gaseous Ti(SiH3)4⁺, doublet, rearranged, cation of: tetrakis(silyl)titanium by ωB97X-D3(BJ) → minimum Ti-Si distance 2.487 Å
wz-GaN with Sc on 16.7% of all cation sites, added plane by plane to adjacent (0001) layers, no applied stress, Ga<sub>40</sub>Sc<sub>8</sub>N<sub>48</sub> supercell, polarization reversed uniformly by way of the layered hexagonal phase by r2SCAN (remark: not checked against measurements) → polarization switching barrier 370.7 meV per formula unit, ΔE(reversed − initial), same dopant site occupancy 0.1 meV per formula unit
H–Si(110) (one Si–H bond per top-layer atom), surface Si atom (bonded to 3 Si, and to O of the adsorbate; level with the adsorbate-free surface's top heavy atom) beside reacted acetic acid (turned into C2H5O2 (with H from the slab, on Si)), surface coverage 0.80 nm⁻² by r2SCAN ΔSCF on r2SCAN+rVV10 geometries (remark: other products may be lower) → Si 2p3/2 XPS binding energy referred to the vacuum level of the surface before adsorption and calibrated to a single measured peak 104.69 eV, XPS chemical shift of Si 2p3/2 from the substrate component 0.80 eV, initial-state component of the Si 2p3/2 binding energy shift with respect to the substrate line 0.39 eV, ΔBE_final(Si 2p3/2) vs. substrate peak 0.41 eV
gas-phase reaction P(OEt)3 + NH3 → P(NH2)(OEt)2 + EtOH by CCSD(T)//PBE0-D3(BJ) (remark: not checked against measurements) → reaction enthalpy at 298 K 41.5 kJ mol⁻¹
an O vacancy with added H near the interface of amorphous Al2O3 on amorphous InGa3Zn2O8, 0.8 Å into the amorphous InGa3Zn2O8 from interface 2 by HSE06 (remark: one site in one model; one charge is only metastable; the passivant doesn't stay bonded at the defect; includes a wider rearrangement of the stack; this method missed its lab check) → trap energy E<sub>T</sub> − E<sub>V</sub> for the +3/+2 transition, with respect to the a-InGa<sub>3</sub>Zn<sub>2</sub>O<sub>8</sub> valence band 4.92 eV
NiAl (CsCl structure) Σ3 (112)[1-10] STGB containing interstitial N, solute coverage 1.24 atoms/nm² by r2SCAN → shortest N–Ni interatomic distance 1.89 Å, shortest N–Al interatomic distance 1.90 Å, solute-induced expansion normal to the boundary (relative to the clean boundary) 0.04 Å
gas-phase dissociative ionization e⁻ + MgCl(OMe) → MgCl + OCH3⁺ (rearranged) + 2 e⁻ by B2GP-PLYP-D3(BJ)//ωB97X-D3(BJ) (remark: not checked against measurements) → thermodynamic threshold (T = 0 K) 11.20 eV
clean NiSi(010) with adsorbed WOCl<sub>4</sub>, face indexed in Pnma with b the shortest axis, non-dissociative adsorption, θ = 0.89 nm⁻² by r2SCAN+rVV10 (remark: not checked against measurements; the thin slab distorts; the surface is metastable, as it has a lower form; at best metastable, as a reacted form is lower in r2SCAN+rVV10) → E<sub>ads</sub> (negative for stable adsorption) -3.49 eV
pristine (0001) facet of α-phase Al<sub>2</sub>O<sub>3</sub>, C atom (bonded to 3 H and N; one of 8 alike) of intact adsorbed Zr(NMe2)4, surface coverage 0.73 nm⁻² by PBEsol ΔSCF on r2SCAN+rVV10 geometries (remark: not checked against measurements) → C 1s binding energy shift with respect to C bound to 3 H and one N in gas-phase TDMAZr -0.14 eV
tetragonal (P42/nmc) HfO2, clamped to the polar phase's (101) plane at -2% biaxial strain, in its own lowest orientation by r2SCAN+rVV10 (remark: not checked against measurements) → smallest pseudocubic lattice constant 4.918 Å, intermediate pseudocubic lattice parameter 5.074 Å, largest of the three pseudocubic cell lengths 5.198 Å
melt-quenched amorphous InGaZnO<sub>4</sub> (quench rate 3 K/ps), In atom (neighbours O at 2.05, 2.10, 2.12, 2.15 and 2.25 Å; nearest metal Ga at 3.02 Å; 2.12 Å from the defect) at an O vacancy (charge +2; the missing O was bonded to 1 In, 1 Ga and 2 Zn; nearest metals Ga at 1.9 Å, In at 2.1 Å, Zn at 2.5 Å, Zn at 2.5 Å and In at 3.7 Å) by LAK on r2SCAN geometries (remark: such values missed their lab check, which had only other elements; a learned potential made the glass) → nuclear quadrupole interaction constant C_Q(¹¹⁵In) -112 MHz, asymmetry parameter η of the electric field gradient tensor 0.41
Rb2SbBr6 in Fm-3m, r2SCAN structure by PBEsol + Boltzmann transport with a constant mean free path (remark: the same calculation in r2SCAN missed its lab check; without dispersion, so weakly bound layers or chains may lie too far apart) → 1/(e·abs(mean R<sub>H</sub>)) at 295 K 1.12 ×10²² cm⁻³, Hall mobility per nanometre of carrier mean free path (T = 295 K) 0.852 cm²/Vs
SiMe3Cl adsorbed on bare Co(0001), coverage 1.19 per nm², reacted: split into SiC2H6 (on Co), CH3 (on Co) and Cl (on Co), 1 Si-C and 1 Si-Cl bonds opened by r2SCAN+rVV10 (remark: this method missed its lab check; other products may be lower) → adsorption energy of the reacted state relative to the gas-phase molecule (negative if exothermic) -1.54 eV
neutral C atom interacting with a neutral Cr atom in vacuum, lowest-lying state found, measured from the free-atom dissociation limit by scalar-relativistic PBE0 (remark: not checked against measurements) → E<sub>int</sub> at R = 0.8 Å 54.53 eV, E<sub>int</sub> at R = 0.9 Å 29.17 eV, E<sub>int</sub> at R = 1 Å 14.92 eV, E<sub>int</sub> at R = 1.1 Å 6.846 eV, E<sub>int</sub> at R = 1.2 Å 2.190 eV, E<sub>int</sub> at R = 1.3 Å -0.434 eV
Br adsorbed on clean Pt(111), coverage 5.0 nm⁻², removal of one surface atom as Pt(g), 0.80 nm² supercell by r2SCAN+rVV10 (remark: not checked against measurements; an upper bound) → removal energy at the easiest site found, with any ligands taken from the surface 6.48 eV
4H-SiC(0001), with one H on each top Si atom, tetrakis(dimethylamido)hafnium adsorbed, 0.98 nm² cell by rev-vdW-DF2//r2SCAN+rVV10 (remark: not checked against measurements; on the hexagonally stacked one of this polytype's two terraces) → molecular adsorption energy (negative if bound) -0.56 eV